Simulation summary

formula, symmetry, case, functional, remark, "peak traction (in rigid separation, estimated at r2SCAN's peak opening) [GPa]"
PbS (lead sulphide), Fm-3m, "decohesion between adjacent (111) planes, cleaved between atomic layers 1.73 Å apart, one surface Pb-terminated and the other S-terminated", PBEsol on rescaled r²SCAN geometries, not checked against measurements; may be of another magnetic state, 15.5
AlN (aluminum nitride), F-43m, "decohesion between adjacent (111) planes, cleaved between atomic layers 1.89 Å apart, one surface Al-terminated and the other N-terminated", PBEsol on rescaled r²SCAN geometries, not checked against measurements, 52.5